Simulation summary

## Sr₂CdAu intermetallic [#38]
DFT-PBEsol results
isotropic Poisson ratio (VRH): 0.329
longitudinal acoustic velocity (polycrystalline average): 2.776 km/s
aggregate shear-wave velocity V_S: 1.401 km/s
elastic Debye temperature θ_D: 148.9 K

## KBaAs (potassium barium arsenide) [#216]
hybrid DFT (HSE06) results
isotropic Poisson ratio (VRH): 0.284
longitudinal acoustic velocity (polycrystalline average): 3.372 km/s
aggregate shear-wave velocity V_S: 1.853 km/s
elastic Debye temperature θ_D: 180.4 K

## NbCoSn intermetallic [#216]
DFT (r2SCAN) results
isotropic Poisson ratio (VRH): 0.285
longitudinal acoustic velocity (polycrystalline average): 5.734 km/s
aggregate shear-wave velocity V_S: 3.146 km/s
elastic Debye temperature θ_D: 403.2 K

## Sr3YO [Pm-3m]
DFT-PBEsol results
isotropic Poisson ratio (VRH): 0.296

## Sc₂RuP (scandium ruthenium phosphide) [#38]
DFT-PBEsol results
isotropic Poisson ratio (VRH): 0.332
longitudinal acoustic velocity (polycrystalline average): 5.819 km/s
aggregate shear-wave velocity V_S: 2.917 km/s
elastic Debye temperature θ_D: 378.4 K

## S₄Se₂VZr₂ [#12]
rVV10 results
isotropic Poisson ratio (VRH): 0.261

## Sr₂AlFeO₆ (strontium aluminum iron oxide) [#225]
DFT-PBEsol results
remark: not the ground state
isotropic Poisson ratio (VRH): 0.251
longitudinal acoustic velocity (polycrystalline average): 7.646 km/s
aggregate shear-wave velocity V_S: 4.411 km/s
elastic Debye temperature θ_D: 663.5 K

## TaMnFeSn intermetallic [#216]
optPBE-vdW results
isotropic Poisson ratio (VRH): 0.270
longitudinal acoustic velocity (polycrystalline average): 5.484 km/s
aggregate shear-wave velocity V_S: 3.077 km/s
elastic Debye temperature θ_D: 417.5 K

## Cu₃PTe₄ [#215]
DFT-PBEsol results
isotropic Poisson ratio (VRH): 0.367
longitudinal acoustic velocity (polycrystalline average): 3.790 km/s
aggregate shear-wave velocity V_S: 1.734 km/s
elastic Debye temperature θ_D: 198.8 K

## MgSc₃O (magnesium scandium oxide) [#221]
DFT (LDA) results
isotropic Poisson ratio (VRH): 0.214
longitudinal acoustic velocity (polycrystalline average): 7.480 km/s
aggregate shear-wave velocity V_S: 4.511 km/s
elastic Debye temperature θ_D: 579.0 K

## TaSi (tantalum silicide) [#198]
DFT-PBEsol results
isotropic Poisson ratio (VRH): 0.281
longitudinal acoustic velocity (polycrystalline average): 5.581 km/s
aggregate shear-wave velocity V_S: 3.082 km/s
elastic Debye temperature θ_D: 409.1 K

## WV₂ intermetallic [#227]
DFT-PBEsol results
isotropic Poisson ratio (VRH): 0.323
longitudinal acoustic velocity (polycrystalline average): 5.797 km/s
aggregate shear-wave velocity V_S: 2.962 km/s
elastic Debye temperature θ_D: 411.7 K

## LaMgZn₂ intermetallic [#38]
DFT-PBEsol results
isotropic Poisson ratio (VRH): 0.345
longitudinal acoustic velocity (polycrystalline average): 3.428 km/s
aggregate shear-wave velocity V_S: 1.668 km/s
elastic Debye temperature θ_D: 197.5 K

## MgRhCuIn intermetallic [#47]
DFT-PBEsol results
isotropic Poisson ratio (VRH): 0.366
longitudinal acoustic velocity (polycrystalline average): 4.565 km/s
aggregate shear-wave velocity V_S: 2.099 km/s
elastic Debye temperature θ_D: 282.7 K

## LaYCu₂ intermetallic [#38]
DFT-PBEsol results
isotropic Poisson ratio (VRH): 0.381
longitudinal acoustic velocity (polycrystalline average): 3.560 km/s
aggregate shear-wave velocity V_S: 1.561 km/s
elastic Debye temperature θ_D: 186.5 K

## MgHg₃S₄ (magnesium mercury sulfide) [#215]
DFT (LDA) results
isotropic Poisson ratio (VRH): 0.386
longitudinal acoustic velocity (polycrystalline average): 3.640 km/s
aggregate shear-wave velocity V_S: 1.567 km/s
elastic Debye temperature θ_D: 183.0 K